{"compound": "AgCuBr₂", "space_group": "R3m, rhombohedral", "system": "+2.25% [0001] uniaxial strain", "method": "PBE+D3(BJ)", "computed smallest direct gap [eV]": 0.342}